First-principles data

Q: What does RS-DDH give for Zn4SSe3 (space group P3m1) (-1% biaxial strain in the (0001) plane)?
A: The theoretical band gap is 2.66 eV.

Q: What does PBE0 give for LuBi2O4F (space group C2/m)?
A: The theoretical band gap is 4.11 eV.